Computed values

| crystal | symmetry | case | method | remark | result | experiment |
|---|---|---|---|---|---|---|
| Bi3Yb4 | I-43d | neutral Yb-on-Bi antisite defect, 28-atom cell, Yb-rich growth conditions | MACE-MPA-0 (machine-learned potential) | - | E_f 0.1 eV | - |
| Ag2HgSnS3Te | Cm | (010) surface, 16.3 Å film | BEEF-vdW | doubtful: it includes the strain energy of another functional's geometry | surface energy σ 0.2 J m⁻² | - |
| As2In7P4Sb | Imm2 | Sn substituting for In (site 6 of 7), 1 of 14 replaced | PBEsol | - | substitution energy E_sub 0.9 eV | - |
| Al3PtRhRu | Amm2 | (010)-oriented surface, 4.2 Å slab | LDA | doubtful: it includes the strain energy of another functional's geometry | surface energy σ 2.5 J m⁻² | - |
| AuBaGeIn2 | I4mm | - | r²SCAN | - | cell parameter a 4.691 Å; length of lattice vector c 11.78 Å; ρ 8.157 g/cc; mean nearest-neighbour distance 2.856 Å; minimum distance between any two atoms 2.576 Å | - |
| AsP2Sb3Sc6 | C2/m | neutral missing Sb atom (site 1 of 2), 36 atoms per supercell | LDA | - | density of states within about 0.4 eV of the Fermi energy 0.364 states/eV per atom | - |
| Pb8STe7 | P-1 | In substituting for Pb (site 2 of 4), 1 in 16 | r²SCAN | - | cell parameter a 4.555 Å; b-axis lattice constant 7.895 Å; length of lattice vector c 15.78 Å; mean dopant–neighbour distance over the 6 closest atoms 3.157 Å; atomic volume change ΔΩ/Ω0 -0.897 % | - |
| Cr2P2Sr | I4/mmm | - | r²SCAN | doubtful: it relaxed to a cell whose proportions differ from the given one's by over 8% | density of states within about 0.4 eV of the Fermi energy 0.585 states/eV per atom; maximum site-projected spin moment 2.878 μB | - |
| Co2Ni2Pd | I4/mmm | - | HISS | - | density of states within about 0.2 eV of the Fermi energy 0.347 states/eV per atom; DOS spin polarization near EF -38.63 %; maximum site-projected spin moment 2.312 μB | - |
| Ag2Al4Cu3Ti | Cm | neutral B at an interstitial site, 30 atoms per supercell | HSE06 | - | density of states within about 0.4 eV of the Fermi energy 0.332 states/eV per atom | - |
| Ag3AsS4 | Pmn21 | (100)-oriented surface, 7.7 Å slab | MS0 | - | ionization energy 6.0 eV | - |
| BiSe5Y6 | C2/m | - | r2SCAN+D3(BJ) | - | density of states within about 0.4 eV of the Fermi energy 0.441 states/eV per atom | - |
| CdZn5SSe5 | P3m1 | neutral Zn vacancy (site 5 of 5), 36-atom cell, from the pure elements | PET-OMat-S (machine-learned potential) | - | E_f 3.1 eV | - |
| CaO6RuSr2 | Fm-3m | - | PBEsol | not the ground state | B0 125 GPa | - |
| AlGaS2Se | Cm | (010)-oriented surface, 11.2 Å slab | HSE06 | - | calculated E_gap 2.9 eV | - |
| AsNb3P5Ta3 | P1 | Ti substituting for Ta (next to 4 As and 2 P), 1 of 12 replaced | PBEsol | - | substitution energy E_sub -0.5 eV | - |
| 3R-AlCuO2 | - | Zn substituting for Al, 1 of 7 replaced | PBEsol | - | M_tot per cell 1 μB; maximum site-projected spin moment 0.117 μB | - |
| Ta2WS6 | C2/m | - | r2SCAN+D3(BJ) | - | density of states within about 0.4 eV of the Fermi energy 0.295 states/eV per atom | - |
| In6GaP4As3 | Cm | Ge substituting for As (next to 4 In), 1 in 9 | r²SCAN | - | calculated E_LUMO − E_HOMO 0.000 eV | - |
| Ba4IrSr5 | I4/mmm | neutral Sr self-interstitial, 30-atom cell, chemical potentials of the pure elements | r2SCAN+SOC | - | E_f 1.5 eV | - |
| MgS4Se2Zn5 | Cm | - | PBEsol+D3(BJ) | - | calculated largest energy gap near the Fermi level 1.770 eV; calculated E_LUMO − E_HOMO 1.770 eV | - |
| SiSn | P-3m1 | (10-10)-oriented surface, hydrogen-terminated film, 7.3 Å thick | LDA | doubtful: it includes the strain energy of another functional's geometry | surface energy referenced to the bulk and molecular H2 0.175 J m⁻² | - |
| Al3NiSc3Si2 | P-62m | (10-10)-oriented surface, 17.0 Å slab | HSE06 | - | density of states within about 0.2 eV of the Fermi energy 0.305 states/eV per atom | - |
| EuRbS2 | R-3m | (11-20)-oriented surface, 4.1 Å slab | HISS | doubtful: the result may have an error that comes from the set-up or the analysis | maximum site-projected spin moment 6.065 μB | - |
| MnTe4Ti | P-3m1 | Nb substituting for Ti, 1 of 4 replaced | rVV10 | - | density of states within about 0.4 eV of the Fermi energy 0.686 states/eV per atom; DOS spin polarization near EF -10.38 %; maximum site-projected spin moment 2.950 μB | - |
| TaPbS2 | Cmcm | - | MACE-MPA-0 (machine-learned potential) | - | cell volume per atom 22 Å³/atom | - |
| YScO3 | Imma | Ba substituting for Y, 1 in 6 | r²SCAN | - | cell parameter a 5.651 Å; b-axis lattice constant 8.139 Å; length of lattice vector c 5.573 Å; mean dopant–neighbour distance over the 5 closest atoms 2.563 Å; atomic volume change ΔΩ/Ω0 2.471 % | - |
| Ru5ScV4 | P4/mmm | (101)-oriented surface, 11.8 Å slab | r²SCAN | - | WF 4.0 eV | - |
| Sc4ZnC2Bi | P-6m2 | W substituting for Sc (site 2 of 2), 1 in 16 | r²SCAN | - | cell parameter a 3.375 Å; length of lattice vector c 14.31 Å; mean dopant–neighbour distance over the 3 closest atoms 2.060 Å; atomic volume change ΔΩ/Ω0 -2.365 % | - |
| AuCu3-type Sn3U | - | (111)-oriented surface, 5.2 Å slab | HSE06 | not the ground state | calculated E_gap 0.0 eV | bulk Sn3U (Pm-3m): band gap 0 eV (a metal, no gap) |
| Bi2Ge3Te6 | Cm | Se substituting for Te (site 4 of 6), 1 of 18 replaced | rVV10 | - | density of states within about 0.4 eV of the Fermi energy 0.232 states/eV per atom | - |
| Pb4SSe2Te | R3m | Sb substituting for Pb (next to 3 Se and 3 Te), 1 of 16 replaced | HSE06 | - | calculated largest energy gap near the Fermi level 0.817 eV; calculated E_LUMO − E_HOMO 0.000 eV | - |